Simulation summary

DSH predicts that CsKPdGe2 (P-6m2) has a calculated direct band gap of 1.150 eV.

r²SCAN predicts that MgCuGa (I4mm) has a near-Fermi-level density of states (DOS, window half-width ≈ 0.2 eV) of 0.284 states/eV per atom, an average band velocity magnitude at E_F of 10.52 10⁵ m/s, an unscreened plasma energy averaged over polarisation directions of 7.850 eV, an in-plane Drude plasma frequency of 7.869 eV, an ω_p ∥ c of 7.811 eV and a direction-averaged resistivity scaling figure of merit (ρ_0λ) of 9.645 10⁻¹⁶ Ω m².

r²SCAN+D3(BJ) gives SbBr3 (antimony tribromide) (P-1) (pressurized to 1 GPa) a frequency of the lowest Γ-point optical mode (negative values denote imaginary frequencies) of 45.47 cm⁻¹.

HSE predicts that Na2YBiTeSe3 (Pm) has a highest Gamma-point phonon wavenumber of the calculated cell of 194.7 cm⁻¹ and an alloy formation enthalpy from the P2/m parent compounds Na2YBiSe4 and Na2YBiTe4 of 5.636 meV atom⁻¹.

optB88-vdW predicts that Ti3Ta2NbMo3Al3 (Cmm2) (remark: doubtful: it includes the strain energy of another functional's geometry) has a formation energy per atom of -0.3 eV per atom.

vdW-DF3-opt2 gives Ag2CuIn (P4/mmm) a volume per atom of 17 A^3/atom.

r²SCAN predicts that Cs4Sr4P2BiAs (I4mm) has a reciprocal of the direction-averaged inverse hole effective mass of 1.030 m₀, a highest Gamma-point phonon wavenumber of the calculated cell of 195.8 cm⁻¹ and an alloy formation enthalpy from the P4mm parent compounds Cs2Sr2PAs and Cs2Sr2PBi of 2.245 meV atom⁻¹.

GAM predicts that ordered Zr0.25Ti0.75C (I4/mmm) has a near-Fermi-level density of states (DOS, window half-width ≈ 0.2 eV) of 0.159 states/eV per atom.